Compound & Method & Remark & Result \\
\hline
rhombohedral PtCoO₂(0001)/tetragonal Nb₄O₅(100) junction & r²SCAN+rVV10 & - & work of separation 5.29 J/m²; shortest distance across 2.12 Å; contact potential 1.03 eV \\
tetragonal MnAl(001)/cubic ZnS(100) junction, lattice match 2 & r²SCAN+rVV10 & this method failed a lab check: work of separation & work of separation 2.20 J/m² \\